Calculated properties

With r2SCAN, we obtain for LaRh2Sn2 in P4/nmm an unscreened free-carrier plasma energy ħω_p of 3.93 eV, a minimum Drude plasma frequency over polarization directions of 2.43 eV, a first (lowest) plasmon energy of 13.12 eV, an αs (opaque sample) of 43 %, a visible light transmittance of a 10 nm film of 32 % and an energy width ΔE of the hyperbolic window of 0.00 eV.
With r2SCAN, we obtain for Cu4Au3In in Pmma an unscreened free-carrier plasma energy ħω_p of 7.27 eV, a minimum Drude plasma frequency over polarization directions of 6.84 eV, a plasmonic quality factor −ε1/ε2 at 633 nm of 1.6, an αs (opaque sample) of 22 %, a visible light transmittance of a 10 nm film of 39 % and an energy width ΔE of the hyperbolic window of 0.00 eV.
With r2SCAN, we obtain for PdAg6Au5 in C2/m an unscreened free-carrier plasma energy ħω_p of 7.60 eV, a minimum Drude plasma frequency over polarization directions of 7.26 eV, a plasmonic quality factor −ε1/ε2 at 633 nm of 1.6, an αs (opaque sample) of 22 %, a visible light transmittance of a 10 nm film of 47 % and an energy width ΔE of the hyperbolic window of 0.00 eV.
With r2SCAN, we obtain for Ti5NbN6 in C2/m an unscreened free-carrier plasma energy ħω_p of 6.87 eV, a minimum Drude plasma frequency over polarization directions of 6.73 eV, a first (lowest) plasmon energy of 2.96 eV, an extent of the optically clear region above the plasmon energy of 0.00 eV, a plasmonic quality factor −ε1/ε2 at 633 nm of 3.9 and an αs (opaque sample) of 20 %.
Calculations on Lu2Os2Si2C in C2/m with r2SCAN yield an unscreened free-carrier plasma energy ħω_p of 2.74 eV, a minimum Drude plasma frequency over polarization directions of 2.46 eV, a first (lowest) plasmon energy of 19.60 eV, an αs (opaque sample) of 53 %, a visible light transmittance of a 10 nm film of 30 % and an energy width ΔE of the hyperbolic window of 0.00 eV.
With r2SCAN, we obtain for NiRh4Al5 in P4/mmm an unscreened free-carrier plasma energy ħω_p of 4.74 eV, a minimum Drude plasma frequency over polarization directions of 4.05 eV, a first (lowest) plasmon energy of 20.02 eV, a plasmonic quality factor −ε1/ε2 at 633 nm of 0.08, an αs (opaque sample) of 45 % and a visible light transmittance of a 10 nm film of 35 %.
With r2SCAN, we obtain for Sc2VAl3 in R-3m an unscreened free-carrier plasma energy ħω_p of 2.63 eV, a minimum Drude plasma frequency over polarization directions of 1.22 eV, a first (lowest) plasmon energy of 15.49 eV, an αs (opaque sample) of 44 %, a visible light transmittance of a 10 nm film of 20 % and an energy width ΔE of the hyperbolic window of 0.00 eV.
With r2SCAN, we obtain for Mg5Ga in Cmmm an unscreened free-carrier plasma energy ħω_p of 7.47 eV, a minimum Drude plasma frequency over polarization directions of 7.40 eV, a first (lowest) plasmon energy of 11.75 eV, a plasmonic quality factor −ε1/ε2 at 633 nm of 2.1, an αs (opaque sample) of 14 % and a visible light transmittance of a 10 nm film of 19 %.